Calculated properties

When a neutral Au-on-Ca antisite in Ca2AuGa (P4/mmm) (32-atom cell, from the pure elements) is calculated with SCAN+rVV10 (remark: doubtful: it includes the strain energy of another functional's geometry), the formation enthalpy is 0.71 eV.